Calculated properties

Pr4SbTe3 (I4/mmm) by r²SCAN => shear modulus 28 GPa, tensile modulus 72 GPa